Calculated properties

[r2SCAN] Pt4CdGa4Si3 in R3m, (10-17) surface: E_surf = 1.01 J/m²
[r2SCAN] NbO2 in P2_1/c, (112) surface: E_surf = 1.10 J/m²